DFT results

Calculations on ordered Sr0.5Ca0.5PdAl2Si (C2, No. 5) (-2.4% biaxial strain in the (100) plane) with PBEsol yield a calculated band gap of 0.00 eV.